Calculated properties

## InI2, (001) film, about 11 Å thick, with Cl for the outermost I
HSE06 hybrid DFT results
calculated E_g: 2.76 eV

## MgPt2AlGa (space group Fmm2)
r2SCAN meta-GGA results
calculated E_g: 0.00 eV

## InSbSeTe2, ultrathin sheet
HSE06 hybrid DFT results
remark: doubtful
VBM depth below vacuum: 5.89 eV

## tetragonal Sn3PbF12 (space group P4/mmm)
r2SCAN meta-GGA results
remark: doubtful: the cell's symmetry or starting geometry may have kept it from a lower structure
effective mass of electrons: 0.55 m_e